{"formula": "Li3Al2", "sg": "R-3m", "case": "+3.6% biaxial strain in the (11-20) plane", "xc": "DFT-r2SCAN", "density of states within about 0.2 eV of the Fermi level [states/eV per atom]": 0.188, "energy relative to the unstrained cell [meV/atom]": 11.50, "mean in-plane stress, positive in tension [GPa]": 3.217}
{"formula": "Pb2SeTe", "sg": "R-3m", "xc": "AM05", "lowest optical phonon at the zone centre (negative if imaginary) [cm⁻¹]": 43.76}
{"formula": "YSc4N5", "sg": "R-3m", "xc": "DFT-r2SCAN", "remark": "doubtful: it includes the strain energy of another functional's geometry", "energy of formation [eV per atom]": -2.1}
{"formula": "tetragonal lead titanate", "sg": "P4mm", "xc": "DFT-HSE06", "calculated smallest direct gap [eV]": 3.815}
{"formula": "ScIn3N4", "sg": "Pm", "xc": "DFT-PBEsol", "shear modulus (Hill average) [GPa]": 49.38, "Young's modulus (Hill average) [GPa]": 132.4, "Poisson's ratio (Hill average)": 0.341, "longitudinal speed of sound in a polycrystal [km/s]": 5.790, "transverse speed of sound in a polycrystal [km/s]": 2.843}
{"formula": "SiGe", "sg": "P3m1", "xc": "SevenNet-0 (machine-learned potential)", "lowest optical phonon at the zone centre (negative if imaginary) [cm⁻¹]": 76.87}
{"formula": "Fe3Ru3Y2Si4", "sg": "P2/m", "xc": "DFT-PBEsol", "energy of formation [eV per atom]": -0.7}
{"formula": "AlIn2Sb2As", "sg": "P3m1", "xc": "PET-OMat-S (machine-learned potential)", "shear modulus (Hill average) [GPa]": 21.52, "Young's modulus (Hill average) [GPa]": 55.49, "elastic constant C11 [GPa]": 76.23, "elastic constant C12 [GPa]": 31.60, "elastic constant C13 [GPa]": 23.08, "elastic constant C33 [GPa]": 86.93}
{"formula": "Co6MoTa", "sg": "P4/mmm", "case": "+1.5% biaxial strain in the (001) plane", "xc": "DFT-PBE", "strain normal to the (001) plane [%]": -1.381}
{"formula": "Ba4TiSn3O12", "sg": "Im-3m", "xc": "DFT-PBE", "calculated smallest direct gap [eV]": 2.008}
{"formula": "Pb5Ge11", "sg": "P3m1", "xc": "DFT (LDA)", "lowest optical phonon at the zone centre (negative if imaginary) [cm⁻¹]": 20.85}
{"formula": "AuSrAs", "sg": "P63/mmc", "case": "+1.5% biaxial strain in the (10-10) plane", "xc": "DFT-PBE", "lattice constant c [Å]": 8.735, "density [g/cm³]": 7.662, "mean distance to the nearest neighbour [Å]": 2.866, "shortest distance from Sr to its first shell of neighbours [Å]": 3.376, "longest distance from Sr to its first shell of neighbours [Å]": 3.429, "strain normal to the (10-10) plane [%]": -0.866}